Computed values

baddeleyite-type HfO2, substitutional Sc on the Hf site adjacent to an O vacancy, charge 0, spin 1/2, on the O site with 3 Hf at a mean 2.08 Å, about C1 symmetry, nucleus: O with 3 Hf at 2.05 to 2.11 Å, 2.11 Å from the atom with the most spin
functional: PBEsol on HSE06 geometries
remark: the sign means little, as η is near 1
quadrupolar coupling constant χ of oxygen-17: -1.22 MHz

β-Si3N4(0001) with surface densities of 6.0 nm⁻² for NH2 and 6.0 nm⁻² for NH, band of the rock of NH2 bonded to Si (4 modes per cell) at the reacting site before the step Ru(chd)(CO)3 → Ru(chd)(CO)2* + CO (chd = 1,3-cyclohexadiene), simulation cell of 1.5 nm²
functional: PBEsol
remark: such values missed their lab check in r2SCAN+rVV10; less sure, as it couples to atoms that were held
ω_harm (intensity-weighted mean): 879 cm⁻¹

coherently strained Si0.5Ge0.5 on (001) silicon, Ge atom (bonded to 1 Si at 2.41 Å and 2 Ge at 2.46 to 2.53 Å; 2.0 Å from the defect's centre; 4.8 Å into the Si0.5Ge0.5 from the interface) at a Ge vacancy (charge -1; spin moment 1 μB; 3.5 Å into the Si0.5Ge0.5 from the interface) in a stack
functional: r2SCAN ΔSCF on HSE06 geometries
remark: atoms' shifts narrowly missed their lab check; one small model of the interface; the mean of any spin-split line
ΔE_B(Ge 2p) relative to the same atom in the defect-free system: -0.77 eV

La/Nb co-substituted Pca2₁ ZrO2 (La on 6.25% of cation sites, Nb on 6.25% of cation sites), (001)-oriented film at +2% epitaxial strain, biaxial, one Zr28La2Nb2O64 special quasirandom structure, uniform switching through the t-phase
functional: r²SCAN
remark: not checked against measurements; the tetragonal structure is no minimum here, so the path may pass by others
energy of the switched state relative to the initial state, with the dopant sites unchanged: -6.1 meV per formula unit
P_s along c (ΔP/2): 36.8 μC cm⁻²

Ge, In-vacancy complex, at the measured lattice, charge -2, spin 1/2, about C2h symmetry, nucleus: In with 6 Ge at 2.83 to 2.86 Å, part of the defect, 2.85 Å from the atom with the most spin
functional: DD-PBE0 on HSE06 geometries
remark: probably depends on the cell's size; sensitive to the k-mesh
site spin magnetisation (Voronoi-cell integration): 0.006 electrons

an extra In atom in amorphous LaAlO3, charge 0, mean over cells' lowest sites
functional: PBEsol on r2SCAN geometries
remark: not checked against measurements; a learned potential made the glass; charge or spin leaves the guest in some cells
E_sol (ref. bulk In): 2.30 eV
solution energy relative to an isolated In atom: -0.43 eV

reaction Ru(acac)2(CO)2* → Ru(CH3C(O)CC(CH3)O)(acac)(CO)2* + H* on Al-terminated RuAl(100) precovered with 2.5 CH3 per nm², 1.61 nm² cell, acac: acetylacetonate
functional: harmonic transition-state theory on r2SCAN+rVV10//rev-vdW-DF2
remark: the same calculation in rev-vdW-DF2 missed its lab check on clean surfaces' barriers; the barrier may be far too high, as the path may not begin at the reactant's lowest pose; any barrier to entering the layer is left out; may be too fast, as any rise to the separated fragments isn't counted
log10 of the probability of reaction per impinging gas molecule at 300 °C, provided the layer does not block it: 0.0

SiH2(OH)-SiH3 + HF2⁻ + NH4⁺ (aqueous Si–Si cleavage, Si cluster model), microsolvated by 3 additional H2O, c(preassociated etchant) = 1 mol/L, associative path
functional: DLPNO-CCSD(T)/CBS//B3LYP-D4 plus ωB97M-V/SMD solvation
remark: this method missed its lab check; the change with temperature is unreliable; rough, as its top isn't a saddle
log10 of the per-bond transition state theory rate in s⁻¹ at 80 °C with 1 M preformed etchant complex: -0.4

the aqueous cleavage of the Ga-N bond of GaF2(H2O)-NHGa(OH)2(H2O) (a cluster model of GaN) by water, 3 further explicit waters, in pure water, hydrolysis
functional: ωB97M-V/SMD//B3LYP-D4
remark: this method missed its lab check; the metal has fewer neighbors than in many solids, so may react far more easily than its film; the metal may hold too few waters; ωB97M-V's barriers on metals are below measured ones; forms with a further bridge, which can be much lower, were left out
ΔG‡ component at 25 °C from the electronic energy in vacuum: 67.2 kJ mol⁻¹
continuum solvation contribution to ΔG‡ at 25 °C: 1.6 kJ mol⁻¹
ZPE contribution to ΔG‡ at 25 °C: -9.9 kJ mol⁻¹
ΔH_therm contribution to ΔG‡(25 °C): 1.1 kJ mol⁻¹
−TΔS contribution to ΔG‡ at 25 °C: -3.5 kJ mol⁻¹

beta-Ga2O3 (space group C2/m), Ag on Ga's site, charge +1, spin 1/2, on the Ga site with 6 O at a mean 2.00 Å, about C1 symmetry, nucleus: Ga with 4 O at 1.83 to 1.85 Å, 1.85 Å from the atom with the most spin
functional: r2SCAN on HSE06 geometries
e²qQ/h for ⁶⁹Ga: 12.5 MHz
site spin magnetisation (Voronoi-cell integration): 0.001 electrons

amorphous indium zinc oxide with an atomic In:Zn ratio of 1:3, Zn atom (bonded to 4 O at 1.91 to 2.06 Å), melt-quench model no. 5, without defects
functional: r2SCAN with semicore states
remark: such values missed their lab check; a learned potential made the glass
zinc-67 quadrupolar coupling C_Q: 30.0 MHz

cubic Ta (space group Im-3m, cubic), Sc diffusing by the vacancy mechanism, substitutional on the Ta site, paired with V_Ta
functional: RPBE on r2SCAN geometries
remark: the same calculation in r2SCAN missed its lab check on differences between solutes
activation energy for diffusion including vacancy formation, thermal equilibrium vacancies: 3.16 eV
Q at fixed vacancy concentration: 0.21 eV

α-Al2O3 (space group R-3c), Ga on Al's site next to a vacancy of O, net spin 1 μB at charge -1 and 0 μB at charge -2
functional: DD-r2SCAN
(2−/1−) level relative to the valence band maximum: 8.48 eV
(2−/1−) level's depth below the conduction band minimum: 1.67 eV

InGaZnO4 (amorphous), interstitial H (charge 0; as H on metal; nearest metals Zn at 1.9 Å, In at 2.7 Å, Ga at 2.9 Å, Ga at 3.2 Å and In at 3.2 Å)
functional: HSE06
remark: not checked against measurements; a learned potential made the glass; the structure isn't a minimum in HSE06
energy of this form relative to the mean of the charge states either side, positive when it is never stable, counting only the hydride at -1: 2.19 eV

ZrSiO4 (space group I41/amd), vacancy of Zr, net spin 2 μB at charge +2 and 1 μB at charge +1
functional: HSE06
remark: such energies were too low in their lab check
vertical emission energy for radiative electron capture at charge state +2: 4.45 eV
vertical photoionization energy for hole emission from charge state +2: 2.01 eV

V_Ga near the interface of SiO2 on the polar faces of Al0.25Ga0.75N, 5.8 Å into the Al0.25Ga0.75N from interface 1, the metal face, (0001), of Al0.25Ga0.75N against SiO2, at a site bonded to 4 N, Fermi level at the VBM of Al0.25Ga0.75N, against α-Ga
functional: r²SCAN
remark: one site in one model; a broken-symmetry spin state; not checked against measurements
defect formation energy in charge state +1: 7.13 eV

gaseous Ti(MeCp)H3, name: trihydrido(methylcyclopentadienyl)titanium
functional: binary-encounter-Bethe (BEB) theory on G0W0 levels//ωB97X-D3(BJ)
remark: not checked against measurements
total electron ionization cross section at 70 eV: 19.8 Å²
total electron ionization cross section at 100 eV: 19.2 Å²
total electron ionization cross section at 200 eV: 15.1 Å²
total electron ionization cross section at 500 eV: 8.83 Å²
total electron ionization cross section at 1000 eV: 5.35 Å²

amorphous InGaZnO_x (In/Ga/Zn molar ratio 3/2/1), In atom (neighbours O at 2.02, 2.03, 2.06 and 2.14 Å; nearest metal In at 3.22 Å; 2.37 Å from the defect) at an O vacancy (charge +2; the missing O was bonded to 4 In; nearest metals In at 2.2 Å, In at 2.4 Å, In at 2.5 Å, In at 2.5 Å and In at 3.0 Å)
functional: LAK on r2SCAN geometries
remark: such values missed their lab check, which had only other elements; a learned potential made the glass
nuclear quadrupole interaction constant C_Q(¹¹⁵In): 307 MHz
quadrupole asymmetry parameter η: 0.85

substitutional Si replacing the dangling-bond Al of the N3 back-bonded site near a Si3N4–polar Al0.25Ga0.75N interface, 0.7 Å from interface 1 on the Al0.25Ga0.75N side, metal-face Al0.25Ga0.75N(0001) in contact with Si3N4
functional: r²SCAN
remark: one site in one model; the defect moves or rebonds away from this site; not checked against measurements
passivation reaction energy (negative if exothermic) exchanging atoms with Si and fcc Al (Fermi level at mid-gap of Al0.25Ga0.75N): 1.43 eV

4H-SiC, substitutional F on the C site adjacent to substitutional Sc on the Si site, 4H polytype, charge -1, spin 1/2, on the hexagonal site of Si and the quasi-cubic site of C, about Cs symmetry, nucleus: Si with 3 C at 1.87 to 1.94 Å, 2.84 Å from the atom with the most spin, mean of 2 alike
functional: HSE06
remark: the isotropic part lacks core polarization
²⁹Si principal hyperfine coupling constant (smallest in magnitude): -220 MHz
²⁹Si hyperfine parameter A_2 (principal values ordered by magnitude): -225 MHz
largest-magnitude principal component of A(²⁹Si): -302 MHz

MoSi2, ledge along [1-10] on the (110)-oriented surface, unreconstructed single-height step, C11b lattice, vicinal (3 3 -2) slab with 11.7 Å terraces, edge termination ranked second in PBEsol energy at midway μ, least coordinated atom Si (5 neighbours), no excess or deficit of atoms
functional: RPBE on rescaled PBEsol geometries
remark: such dipoles came out smaller than the few measured ones
electric dipole moment of one repeat length of step (positive for work function change ΔΦ < 0): -0.277 D

H diffusion along the coherent interface of Ir(111) with Ru(0001), matched at 1:1 surface cells, rotated by 0°, Ru strained by 0.5% and 0.5%
functional: r²SCAN
remark: this method missed its lab check; an idealized interface; the defect probably lies lower away from the interface
activation enthalpy of diffusion in the [-101] direction, including any defect formation enthalpy: 0.38 eV
activation enthalpy of diffusion in the [1-21] direction, including any defect formation enthalpy: 0.38 eV
activation energy difference relative to bulk diffusion, along the easiest direction: 0.08 eV
E_a,gb(min) − E_a,bulk + ΔE_seg: -0.29 eV

4-layer GaSe stack with AbbA BaaB AccA CaaC stacking, stacking listed bottom to top, anions in uppercase
functional: LDA
remark: not checked against measurements
lattice const. (fixed to the 1L value): 3.706 angstrom
potential step ΔV (upper minus lower vacuum): -30.2 mV
2D polarization P_z (+z upward, normal to the layers): -0.267 pC/m

cubic NbC (space group Fm-3m, cubic), Mn interstitial
functional: r²SCAN
Bader charge on Mn: 0.60 e
μ(Mn): 1.48 μB
relaxation volume ΔV_rel: 16.8 Å^3
nearest Mn–C separation: 1.92 angstrom
nearest Mn–Nb separation: 2.32 angstrom

the reaction H2* → 2 H* on Al/Ir-terminated IrAl(110) precovered with 8.8 CH3 per nm², 1.02 nm² cell
functional: r2SCAN+rVV10//rev-vdW-DF2
remark: the same calculation in rev-vdW-DF2 missed its lab check on clean surfaces' barriers; the barrier may be too low, as DFT didn't follow the whole path; the clean surface's value is doubtful; it binds differently on the clean surface
difference in gas-referenced transition-state energy between the covered and clean surfaces (covered − clean): 1.23 eV

vacancy-compensated Ba-doped Pca2₁ ZrO2, Ba on 6.25% of cation sites and vacancies on 3.12% of O sites, biaxially strained (0%) (111) film, single Zr30Ba2O62 SQS, coherent polarization reversal, O-crossing path through Pbcm (cation planes traversed)
functional: PBEsol
remark: not checked against measurements
ΔE_sw (switching barrier): 114.7 meV per formula unit
energy of the switched state relative to the initial state, with the dopant sites unchanged: 0.1 meV per formula unit
P_s along c (ΔP/2): 60.3 μC cm⁻²

germanium-doped P6₃mc InN with 2.78% substitution on the indium sublattice (8.9×10²⁰ dopant atoms/cm³), non-SOC calculation, ordered array of neutral impurities, host at its undoped r2SCAN lattice constants
functional: LAK on r2SCAN geometries
remark: not checked against measurements
E_F relative to the CB edge: 1.523 eV

gaseous fluorodimethylaluminium (AlMe2F), C atom (bonded to 3 H and Al; one of 2 alike), isolated molecule
functional: all-electron r2SCAN ΔSCF on r2SCAN+rVV10 geometries
remark: its lab check passed, but lacked some of these elements
E_B(C 1s) − E_B(C 1s of C bonded to 4 H in gas-phase CH4): -0.92 eV

bare Ir(111), ordered monolayer of the sulfonic acid C12H26O3S (R-SO3H → RSO3* + ½ H2, R = dodecyl), 5.24 molecules per nm², 1 per cell
functional: r2SCAN+rVV10 on rev-vdW-DF2 geometries
remark: not checked against measurements; a thicker slab probably binds a little more strongly
reaction energy per molecule relative to the uncoated surface and gas-phase molecules (negative = favorable): -2.01 eV

the gas-phase protolysis Rh(EtCp)(cod) + HCOOH → Rh(HCOO)(cod) + EtCpH, EtCpH: 1-ethylcyclopentadiene, cod: 1,5-cyclooctadiene
functional: ωB97M-V//ωB97X-D3(BJ)
κ_Eckart (highest TS, 100 °C): 4.5
κ_Eckart (highest TS, 200 °C): 2.5
κ_Eckart (highest TS, 300 °C): 1.8
κ_Eckart (highest TS, 400 °C): 1.6

carbon-depositing step CHCHCCHC* → CHCHCCH* + C* on aluminum-terminated NiAl(100)
functional: optB88-vdW//rev-vdW-DF2
remark: not checked against measurements
ΔE_rxn (species adsorbed separately): -0.51 eV

Ti_Zr in TiN(111)/o-Hf0.5Zr0.5O2/TiN(111) (O excess of 5.6 nm⁻²), interface 2, 3.0 Å from the electrode's outermost plane, site with 6 O neighbours, 6.3×10¹³ per cm²
functional: LAK
remark: one site in one model
number of electrons transferred from the defect to the electrode (Bader): -0.41
Q_Bader(Ti): 2.02 e